DFT results

| compound | space group | system | theory | result | observed |
|---|---|---|---|---|---|
| Ca-Ag-In compound CaAg$_{5}$In | Pnma | (100) facet | r²SCAN | E$_{vac}$ − E$_{F}$ 4.17 eV | - |
| In$_{2}$Te$_{2}$S | Imm2 | - | r²SCAN | enthalpy of formation -0.52 eV per atom | - |
| yttrium gallium nitride (Y$_{3}$GaN) | Pm$\bar{3}$m | (310) facet | r2SCAN+rVV10 | surface energy σ 1.56 J/m² | - |
| CaAl2O4 | Fd-3m | (311) surface | r2SCAN+rVV10 | valence band maximum below the vacuum level 5.09 eV | - |
| magnesium cadmium zinc selenide (MgCdZn$_{2}$Se$_{4}$) | I$\bar{4}$2m | neutral vacant Cd site (VCd), Cd-rich | r2SCAN+rVV10 | energy of formation 3.86 eV | - |
| ZrGeSi | Cmcm | (021) facet | r²SCAN | surface energy σ 1.29 J/m² | - |
| LiGaS$_{2}$ (lithium thiogallate) | I$\bar{4}$2d | - | r2SCAN+rVV10 | magnetic moment 0.00 Bohr magnetons per atom | - |
| ordered Hg$_{0.25}$Zn$_{0.75}$Te | Pmn2$_{1}$ | - | r2SCAN+rVV10 | ρ 6.36 g/cm3; energy relative to competing phases 9 meV atom⁻¹; cohesive energy 2.41 eV per atom | - |
| copper mercury indium selenide (CuHg$_{2}$InSe$_{4}$) | Cm | (11$\bar{1}$) facet | r²SCAN | surface energy σ 0.24 J/m² | - |
| ordered In$_{0.5}$Al$_{0.5}$N | Pmc2$_{1}$ | - | DD-RSH-CAM | theoretical electronic band gap from the dielectric-dependent range-separated hybrid DD-RSH-CAM 2.95 eV | In0.5Al0.5N (alloy, wurtzite, P63mc): optical gap 2.56 eV (film, sputtered on sapphire, degenerate n-type 10^20-10^21 cm-3, Burstein-Moss shifted) |
| Sc-Mn-Sn compound ScMn$_{6}$Sn$_{6}$ | P6/mmm | - | r²SCAN | ρ 7.41 g/cm3; energy relative to competing phases 3 meV atom⁻¹; DOS at the Fermi level 0.54 per eV per atom | - |
| cesium cadmium telluride (Cs$_{3}$CdTe$_{3}$) | C2/m | - | r2SCAN+rVV10 | elongation of the equilibrium morphology 1.2; equilibrium crystal shape (ECS) flatness 1.31; surface area fraction of the dominant form on the equilibrium crystal shape 38 %; average surface energy γ$_{avg}$ of the Wulff particle 0.21 J/m²; nanoparticle formation energy (size 5 nm) -0.969 eV per atom; sphericity (Wulff construction) 0.86 | - |
| scandium zirconium nitride (Sc$_{4}$ZrN$_{4}$) | R$\bar{3}$m | (10$\bar{1}$7) facet | r²SCAN | E$_{vac}$ − E$_{F}$ 2.64 eV | - |
| D03-ordered Fe$_{3}$Co | - | dilute Sb impurity | r²SCAN | Sb solution energy E$_{sol}$ 0.65 eV; solution energy of Sb referenced to its chemical potential at saturation 0.69 eV; V(cell with one Sb solute) − V(pristine cell) 9.0 Å³ | - |
| wurtzite magnesium telluride | P6$_{3}$mc | - | the study of doping limits (r2SCAN, against HSE06's band edges) | n-type pinning energy below the CBM -0.06 eV; lowest Fermi level attainable by p-type doping, referenced to the VBM 0.13 eV | - |
| neodymium nitride (Nd$_{2}$N) | R$\bar{3}$m | - | r2SCAN+rVV10 | ρ 6.95 g/cm3; energy relative to competing phases 47 meV atom⁻¹; DOS at the Fermi level 0.36 per eV per atom | - |
| rubidium lutetium oxide (RbLuO$_{2}$) | R$\bar{3}$m | - | r²SCAN | ρ 7.47 g/cm3; energy relative to competing phases -98 meV atom⁻¹; cohesive energy 5.64 eV per atom | density 7.6 g/cm³ |
| Fe2Co3Si | Cmmm | neutral Co vacancy, Co-rich | r²SCAN | energy of formation 1.45 eV | - |
| Y-Mn-Co compound Y$_{2}$MnCo$_{2}$ | Immm | - | r²SCAN | magnetic moment 0.00 Bohr magnetons per atom | - |
| Co-Pt compound Co$_{7}$Pt | P$\bar{6}$m2 | (0001) facet | r²SCAN | r2SCAN molecular adsorption energy of N$_{2}$ -0.49 eV | - |
| Sc-Pt compound ScPt$_{2}$ | I4$_{1}$/amd | - | r²SCAN | magnetic moment 0.00 Bohr magnetons per atom | - |
| Pt (platinum) | - | (111) facet | RPBE | E$_{ads}$(O) from RPBE 1.497 eV; adsorption energy of OOH calculated with the RPBE functional 4.08 eV; RPBE adsorption energy difference ΔE_O − ΔE_OOH -2.58 eV | - |
| cesium tantalum iodide (Cs$_{2}$TaI$_{6}$) | Fm$\bar{3}$m | - | r2SCAN+rVV10 | theoretical E$_{gap}$ 0.22 eV | - |
| Fe-Ga-Al compound Fe$_{3}$GaAl$_{2}$ | P6$_{3}$/mmc | (10$\bar{1}$0) facet | r²SCAN | E$_{vac}$ − E$_{F}$ 4.43 eV | - |